Computed values

[DD-RSH-CAM] ferroelectric LiTaO3, platinum interstitial (Pt_i) (remark: a lower state may be missing; spin-orbit coupling matters here, and is left out; less sure for a partly filled d or f shell; the guest may have taken a host atom's site; this method missed its lab check): (+4/+2) charge transition level above the VBM = 3.89 eV, (+4/+2) charge transition level below the CBM = 2.65 eV, (+2/0) charge transition level above the VBM = 4.20 eV, (+2/0) charge transition level below the CBM = 2.34 eV
[r²SCAN with HSE06 band edges] Si2CN4 (Aea2, No. 41), tungsten interstitial (W_i) (remark: a lower state may be missing; spin-orbit coupling matters here, and is left out; less sure for a partly filled d or f shell; an unsure finite-size correction; the carriers may be the host's own; a charge may not be stable; the host's gap may be too narrow): (+3/+2) charge transition level above the VBM = 0.36 eV, (+3/+2) charge transition level below the CBM = 5.41 eV, (−1/−3) charge transition level above the VBM = 5.03 eV, (−1/−3) charge transition level below the CBM = 0.74 eV
[HSE] wurtzite AlN (P63mc), Zn on Al's site next to Zn on Al's site, in its lowest form at each charge (remark: the spin is unsure; its two charges lie on unlike sites or axes; not checked against measurements): (+1/0) charge transition level above the VBM = 0.29 eV, pressure dependence of the (+1/0) level above EV, d(ET − EV)/dP = 2 meV/GPa, linear pressure coefficient of E_CBM − ε(+1/0) = 42 meV/GPa
[r²SCAN] zinc-blende ZnSe (F-43m, No. 216), selenium monovacancy (V_Se), in its lowest form at each charge (remark: not checked against measurements): (+2/0) charge transition level above the VBM = 1.05 eV, pressure dependence of the (+2/0) level above EV, d(ET − EV)/dP = -154 meV/GPa, linear pressure coefficient of E_CBM − ε(+2/0) = 219 meV/GPa
[HISS] h-BN, silicon substituting for boron (Si_B), net spin 0 μB at charge +1 and 1 μB at charge 0 (remark: this method missed its lab check): (+1/0) charge transition level above the VBM = 3.99 eV, (+1/0) charge transition level below the CBM = 2.27 eV [measured: BN (h-BN, P63/mmc): defect level below the conduction band 1.2 eV (film, for Si, donor, approximate, measured above 700 K, temperature-dependent resistivity); BN (hexagonal, P63/mmc): defect level below the conduction band 1.2 eV (film, for Si, donor, measured above 700 K, temperature-dependent resistivity)]
[HSE] monoclinic HfO2 (P2_1/c, No. 14), tungsten–scandium defect pair (W_Hf–Sc_Hf), in its lowest form at each charge (remark: not checked against measurements): (0/−1) charge transition level above the VBM = 3.72 eV, pressure dependence of the (0/-1) level above EV, d(ET − EV)/dP = 15 meV/GPa, linear pressure coefficient of E_CBM − ε(0/-1) = -14 meV/GPa
[DD-RSH-CAM] WO3 (P21/c), As on O's site, on the 4e site with 2 W neighbours at a mean 1.91 Å (remark: a lower state may be missing; an unsure finite-size correction; this method missed its lab check): (+7/+5) charge transition level above the VBM = 2.10 eV, (+7/+5) charge transition level below the CBM = 1.76 eV
[r²SCAN with HSE06 band edges] ordered Ga0.25Al0.75P (P-43m, No. 215), vanadium substituting for aluminum, an ordered alloy (remark: less sure for a partly filled d or f shell; this method missed its lab check): (+1/0) charge transition level above the VBM = 0.36 eV, (+1/0) charge transition level below the CBM = 1.94 eV, (0/−1) charge transition level above the VBM = 2.12 eV, (0/−1) charge transition level below the CBM = 0.19 eV
[HSE06 + a hydrogenic model with r²SCAN's band mass] 3R-MoS2, bismuth substituting for sulfur (Bi_S), on the 3a site with 3 Mo neighbours at a mean 2.40 Å (remark: not converged with the cell's size; spin-orbit coupling matters here, and is left out; not checked against measurements): (0/−1) charge transition level above the VBM = 0.08 eV, (0/−1) charge transition level below the CBM = 1.21 eV
[DD-r²SCAN] MgO (Fm-3m, No. 225), scandium–fluorine defect pair (Sc_Mg–F_O), in its lowest form at each charge (remark: the pair may not be bound; not checked against measurements): (+2/+1) charge transition level above the VBM = 6.59 eV, pressure dependence of the (+2/+1) level above EV, d(ET − EV)/dP = -1 meV/GPa, linear pressure coefficient of E_CBM − ε(+2/+1) = 65 meV/GPa
[DD-RSH-CAM] alpha-AlF3 (R-3c), interstitial Mn (remark: a lower state may be missing; less sure for a partly filled d or f shell; an unsure finite-size correction; a charge may not be stable; the carriers may be the host's own; the host's gap may be too wide; the guest may have taken a host atom's site; this method missed its lab check): (+5/+4) charge transition level above the VBM = 1.49 eV, (+5/+4) charge transition level below the CBM = 14.04 eV
[HISS] 4H-SiC, ruthenium substituting for silicon (Ru_Si), on the hexagonal site of Si, net spin 1 μB at charge +1 and 0 μB at charge 0 (remark: this method missed its lab check): (+1/0) charge transition level above the VBM = 0.89 eV, (+1/0) charge transition level below the CBM = 2.79 eV
[r²SCAN with HSE06 band edges] cubic BP, bismuth substituting for boron (Bi_B) (remark: spin-orbit coupling matters here, and is left out): (+1/0) charge transition level above the VBM = 1.33 eV, (+1/0) charge transition level below the CBM = 0.63 eV
[r²SCAN] β-Si3N4 (P63/m), B on Si's site next to O on N's site, on the N site with 3 Si neighbours at a mean 1.74 Å, net spin 1 μB at charge -1 and 0 μB at charge -2, in a metastable form at charge -1 (remark: one charge is never the lowest (negative U); the pair isn't bound at some charges; this method missed its lab check): (−1/−2) charge transition level above the VBM = 3.55 eV, (−1/−2) charge transition level below the CBM = 1.44 eV
[r²SCAN+rVV10 + SOC] Al_Ge point defect in unsupported puckered 2D GeSe (remark: such values missed their lab check): (+1/0) charge transition level above the VBM = 0.37 eV, (+1/0) charge transition level below the CBM = 1.20 eV, (+1/0) transition level referenced to vacuum = -4.60 eV, (0/−1) charge transition level above the VBM = 1.08 eV, (0/−1) charge transition level below the CBM = 0.49 eV, (0/-1) transition level referenced to vacuum = -3.89 eV
[DD-RSH-CAM] ordered Mg0.5Zn0.5Se (P-4m2, No. 115), antimony substituting for magnesium (Sb_Mg), an ordered alloy: (+3/+2) charge transition level above the VBM = 0.61 eV, (+3/+2) charge transition level below the CBM = 3.15 eV, (+2/+1) charge transition level above the VBM = 1.11 eV, (+2/+1) charge transition level below the CBM = 2.64 eV, (+1/0) charge transition level above the VBM = 2.50 eV, (+1/0) charge transition level below the CBM = 1.25 eV
[rev-vdW-DF2] neighbouring Co_W + O_Se defect pair in a free-standing 2H-WSe2 monolayer (remark: such values missed their lab check): (+1/0) charge transition level above the VBM = 0.19 eV, (+1/0) charge transition level below the CBM = 1.41 eV, (+1/0) transition level referenced to vacuum = -5.12 eV, (0/−1) charge transition level above the VBM = 1.18 eV, (0/−1) charge transition level below the CBM = 0.42 eV, (0/-1) transition level referenced to vacuum = -4.14 eV
[r²SCAN+rVV10] isolated scandium adatom on an unsupported 2H-MoTe2 monolayer (remark: the same atoms are lower as another defect; such values missed their lab check): (+1/0) charge transition level above the VBM = 0.76 eV, (+1/0) charge transition level below the CBM = 0.41 eV, (+1/0) transition level referenced to vacuum = -4.31 eV, (0/−1) charge transition level above the VBM = 1.39 eV, (0/−1) charge transition level below the CBM = -0.22 eV, (0/-1) transition level referenced to vacuum = -3.69 eV
[r²SCAN with HSE06 band edges] zircon (ZrSiO4), silver interstitial (Ag_i) (remark: a lower state may be missing; less sure for a partly filled d or f shell; the carriers may be the host's own; the host's gap may be too narrow): (+2/+1) charge transition level above the VBM = 1.46 eV, (+2/+1) charge transition level below the CBM = 4.99 eV, (+1/−1) charge transition level above the VBM = 5.22 eV, (+1/−1) charge transition level below the CBM = 1.23 eV
[HSE] wurtzite GaN, phosphorus–calcium defect pair (P_N–Ca_Ga), net spin 1 μB at charge +2 and 0 μB at charge +1, in a metastable form at charge +1 (remark: it has rearranged away from the named sites; one charge is never the lowest (negative U)): (+2/+1) charge transition level above the VBM = 0.75 eV, (+2/+1) charge transition level below the CBM = 2.46 eV
[HSE] normal spinel MgAl2O4, nickel substituting for aluminum (Ni_Al) (remark: less sure for a partly filled d or f shell; the host's gap may be too narrow; this method missed its lab check): (+1/0) charge transition level above the VBM = 1.78 eV, (+1/0) charge transition level below the CBM = 5.40 eV, (0/−1) charge transition level above the VBM = 2.59 eV, (0/−1) charge transition level below the CBM = 4.59 eV
[r²SCAN] α-Al2O3 (R-3c, No. 167), rhenium substituting for aluminum (Re_Al), net spin 1 μB at charge -3 and 0 μB at charge -4 (remark: one charge is never the lowest (negative U); an unsure charge correction; this method missed its lab check): (−3/−4) charge transition level above the VBM = 6.12 eV, (−3/−4) charge transition level below the CBM = 1.03 eV
[G0W0@r²SCAN + r²SCAN relaxation energies] rutile GeO2 (P42/mnm), interstitial Ag (remark: a lower state may be missing; less sure for a partly filled d or f shell; an unsure finite-size correction; the host's gap may be too narrow; not converged with the cell's size; not checked against measurements): (+3/+2) charge transition level above the VBM = 0.76 eV
[r²SCAN] diamond cubic Si (Fd-3m, No. 227), substitutional cadmium dopant (Cd_Si), net spin 2 μB at charge 0 and 1 μB at charge -1 (remark: the spin is unsure; this method missed its lab check): (0/−1) charge transition level above the VBM = 0.34 eV, (0/−1) charge transition level below the CBM = 0.43 eV [measured: Si (Fd-3m): defect level above the valence band 0.55 eV (for Cd, acceptor), defect level below the conduction band 0.45 eV (for Cd, acceptor)]
[G0W0@r²SCAN + r²SCAN+rVV10 relaxation energies] B1 PbSe, ruthenium substituting for lead (Ru_Pb) (remark: spin-orbit coupling matters here, and is left out; less sure for a partly filled d or f shell; a doubtful quasiparticle; not converged with the cell's size; not checked against measurements): (+1/0) charge transition level above the VBM = 0.64 eV
[HSE] HfSiO4 (I41/amd), N on O's site, net spin 2 μB at charge +3 and 1 μB at charge +2, in a metastable form at charge +2 (remark: one charge is never the lowest (negative U); the same atoms are lower as another defect; the spin is unsure): (+3/+2) charge transition level above the VBM = 1.61 eV, (+3/+2) charge transition level below the CBM = 5.64 eV
[r²SCAN] monoclinic ZrO2 (P21/c), Y on Zr's site next to interstitial H, in its lowest form at each charge (remark: the pair may not be bound; not checked against measurements): (0/−2) charge transition level above the VBM = 3.45 eV, pressure dependence of the (0/-2) level above EV, d(ET − EV)/dP = 29 meV/GPa, linear pressure coefficient of E_CBM − ε(0/-2) = -28 meV/GPa
[PBEsol on r²SCAN geometries] interstitial Ag in amorphous Zn2SiO4, mean over cells' lowest sites (remark: not checked against measurements; a learned potential made the glass; inside a band): (+2/+1) charge transition level above the VBM = -0.18 eV